Simulation summary

Calculations on the 189Os Mössbauer effect in KCoOsP₂ [I-4m2] with DFT-r2SCAN yield an osmium isomer shift δ_IS (rel. to Ir-189 source) of -0.25 mm/s, an osmium nuclear quadrupole coupling e²Qq of 13.37 mm/s, an EFG tensor eigenvalue V_zz for Os of 18.8 ×10²¹ V/m² and an asymmetry parameter of the electric field gradient at Os of 0.00. With DFT-r2SCAN, we obtain for the 189Os Mössbauer effect in GdOs₂Si₂ [I4/mmm] an osmium isomer shift δ_IS (rel. to Ir-189 source) of 0.16 mm/s, an osmium nuclear quadrupole coupling e²Qq of 13.24 mm/s, an EFG tensor eigenvalue V_zz for Os of 18.6 ×10²¹ V/m² and an asymmetry parameter of the electric field gradient at Os of 0.00. With DFT-r2SCAN, we obtain for the 189Os Mössbauer effect in polar LiOsO₃ an osmium isomer shift δ_IS (rel. to Ir-189 source) of 0.04 mm/s, an osmium nuclear quadrupole coupling e²Qq of 1.13 mm/s, an EFG tensor eigenvalue V_zz for Os of 1.59 ×10²¹ V/m² and an asymmetry parameter of the electric field gradient at Os of 0.00. Calculations on the 189Os Mössbauer effect in PrOs₂Si₂ [I4/mmm] with DFT-r2SCAN yield an osmium isomer shift δ_IS (rel. to Ir-189 source) of 0.19 mm/s, an osmium nuclear quadrupole coupling e²Qq of 13.47 mm/s, an EFG tensor eigenvalue V_zz for Os of 18.9 ×10²¹ V/m² and an asymmetry parameter of the electric field gradient at Os of 0.00. Calculations on the 189Os Mössbauer effect in GdOsB₂ [Pnma] with DFT-r2SCAN yield an osmium isomer shift δ_IS (rel. to Ir-189 source) of -0.06 mm/s, an osmium nuclear quadrupole coupling e²Qq of 13.54 mm/s, an EFG tensor eigenvalue V_zz for Os of 19.0 ×10²¹ V/m² and an asymmetry parameter of the electric field gradient at Os of 0.66. With DFT-r2SCAN, we obtain for the 189Os Mössbauer effect in LaYbOs₂Si₂ [P4mm] an osmium isomer shift δ_IS (rel. to Ir-189 source) of 0.03 mm/s, an osmium nuclear quadrupole coupling e²Qq of 15.94 mm/s, an EFG tensor eigenvalue V_zz for Os of 22.4 ×10²¹ V/m² and an asymmetry parameter of the electric field gradient at Os of 0.15. Calculations on the 189Os Mössbauer effect in CeOs₄B₄ [P4₂/n] with DFT-r2SCAN yield an osmium isomer shift δ_IS (rel. to Ir-189 source) of -0.19 mm/s, an osmium nuclear quadrupole coupling e²Qq of 12.70 mm/s, an EFG tensor eigenvalue V_zz for Os of 17.8 ×10²¹ V/m² and an asymmetry parameter of the electric field gradient at Os of 0.70. Calculations on the 189Os Mössbauer effect in LaOs₂Al₂B [P4/mmm] with DFT-r2SCAN yield an osmium isomer shift δ_IS (rel. to Ir-189 source) of 0.10 mm/s, an osmium nuclear quadrupole coupling e²Qq of -14.66 mm/s, an EFG tensor eigenvalue V_zz for Os of -20.6 ×10²¹ V/m² and an asymmetry parameter of the electric field gradient at Os of 0.71. With DFT-r2SCAN, we obtain for the 189Os Mössbauer spectrum of PuOs2Si2 [I4/mmm] an osmium isomer shift δ_IS (rel. to Ir-189 source) of 0.03 mm/s, an osmium nuclear quadrupole coupling e²Qq of 10.38 mm/s, an EFG tensor eigenvalue V_zz for Os of 14.6 ×10²¹ V/m² and an asymmetry parameter of the electric field gradient at Os of 0.00.